compound & space group & functional & remark & ΔE$_{mix}$ vs. I4/mmm Rb$_{3}$TlCl$_{4}$ and I4/mmm Cs$_{3}$TlCl$_{4}$ [meV/atom] \\
\hline
TlRbCs$_{2}$Cl$_{4}$ & #139 & r2SCAN+D3(BJ)-ATM & doubtful: the cell and its end members may not have kept one structure & 12.72 \\